{"compound": "InB4PSb2As2", "space_group": "P1", "method": "PET-OMAD-S (machine-learned potential)", "volume [Å³/atom]": 16.9}
{"compound": "TaNbSi2C4", "space_group": "P3m1", "system": "-4.5% biaxial strain in the (10-10) plane", "method": "HSE06 hybrid DFT", "energy relative to the unstrained cell [meV/atom]": 74.77, "mean in-plane stress, positive in tension [GPa]": -23.00}